DFT results

r2SCAN meta-GGA run on Nb3AsP2 (C2), +2.4% biaxial strain in the (100) plane, other dimensions held (remark: doubtful: the k-mesh, or the interpolation on it, may be too coarse) finished: minimum first-shell coordination distance d_min of As = 2.607 angstrom
DFT (PBEsol) run on FeAs4 (C2/c) finished: minimum first-shell coordination distance d_min of As = 2.301 angstrom, maximum first-shell bond length around arsenic = 2.550 angstrom
DFT (PBEsol) run on monoclinic As2 Cl1 Co2 P1 (P2₁) finished: minimum first-shell coordination distance d_min of As = 2.233 angstrom, maximum first-shell bond length around arsenic = 2.577 angstrom
DFT (PBEsol) run on In5PAs2Sb2 (Cm) finished: minimum first-shell coordination distance d_min of As = 2.624 angstrom, maximum first-shell bond length around arsenic = 2.661 angstrom
DFT (PBEsol) run on monoclinic Al1 As4 Ga2 In1 (Pm) finished: minimum first-shell coordination distance d_min of As = 2.443 angstrom, maximum first-shell bond length around arsenic = 2.619 angstrom
r2SCAN meta-GGA run on monoclinic As3 Ga3 In1 Sb1 (Cm) finished: minimum first-shell coordination distance d_min of As = 2.422 angstrom, maximum first-shell bond length around arsenic = 2.630 angstrom
DFT (PBEsol) run on monoclinic ordered NbAs₀.₅P₀.₅ (Pc) finished: minimum first-shell coordination distance d_min of As = 2.562 angstrom, maximum first-shell bond length around arsenic = 2.627 angstrom
DFT (PBE) run on monoclinic Al2 As1 Ga1 Sb2 (Pm) finished: minimum first-shell coordination distance d_min of As = 2.492 angstrom, maximum first-shell bond length around arsenic = 2.571 angstrom
rVV10 run on monoclinic As1 Sb3 (Cm) finished: minimum first-shell coordination distance d_min of As = 2.708 angstrom, maximum first-shell bond length around arsenic = 2.787 angstrom